| Formula | Symmetry | Case | Method | Calculated band-gap energy [eV] |
|---|---|---|---|---|
| MnRhAsO | Pmmn | spins up-up-down-down | HSE | 0.00 |